DFT results

DFT-PBEsol run on Mn₂OS [R-3m, #166], spin-polarized, FM (remark: doubtful) finished: E_f = -0.76 eV atom⁻¹
DFT (LDA) run on Si4Ge3C [P-43m] finished: E_f = 0.20 eV atom⁻¹
SevenNet-0 (machine-learned potential) run on Zr₃HfO₈ [R-3m, #166] finished: E_f = -3.36 eV atom⁻¹
DFT-PBE run on ScGaAl2N4 [Cm] finished: E_f = -1.16 eV atom⁻¹
MACE-MPA-0 (machine-learned potential) run on Pt₃Co₃Fe₂ [Pmmm, #47] finished: E_f = -0.15 eV atom⁻¹
SevenNet-l3i5 (machine-learned potential) run on ScRuBi₂O₆ [P4/mmm, #123] finished: E_f = -1.41 eV atom⁻¹
DFT-PBE run on Nb2Ge [P-3m1] (remark: doubtful: it includes the strain energy of another functional's geometry) finished: E_f = 0.01 eV atom⁻¹
PET-OMAD-S (machine-learned potential) run on Si₃Ge₅ [Pm, #6] finished: E_f = 0.01 eV atom⁻¹
PET-OMat-S (machine-learned potential) run on ZnCrSe₂ [P3m1, #156] finished: E_f = -0.41 eV atom⁻¹
MACE-MPA-0 (machine-learned potential) run on Co2Pt2GeSi3 [Pm] finished: E_f = -0.57 eV atom⁻¹
SCAN run on SbO2 [I41/amd] (remark: doubtful: it includes the strain energy of another functional's geometry) finished: E_f = -1.24 eV atom⁻¹ [lab value: Sb2O4 (phase not stated): formation enthalpy -209.8 kcal/mol, or -1.516 eV/atom (calorimetry)]
DFT-PBEsol run on NaLaTi2O6 [I-42m] finished: E_f = -3.10 eV atom⁻¹
DFT-PBEsol run on BiLi₂PO₆ [R3, #146] finished: E_f = -1.71 eV atom⁻¹
PET-OMAD-S (machine-learned potential) run on Hg₃CdS₃Te [P3m1, #156] finished: E_f = -0.26 eV atom⁻¹
rev-vdW-DF2 run on WPI [P-6m2, #187] finished: E_f = 0.22 eV atom⁻¹
TPSS run on Al₂NP [R3m, #160] finished: E_f = -0.71 eV atom⁻¹